Mercury replacing hafnium (Hg(Hf)) in monoclinic hafnia (charge -1, spin 1/2, about C1 symmetry, nucleus: Hf with 7 O at 2.01 to 2.32 Å, 4.65 Å from the atom with the most spin) was studied in hybrid DFT (HSE06), where its spin density integrated over the atom's Voronoi cell equals 0.002 electrons, its net p-electron spin within the atom's projector augmented-wave sphere equals 0.001 electrons and its integrated d spin density inside the atomic PAW sphere equals 0.002 electrons.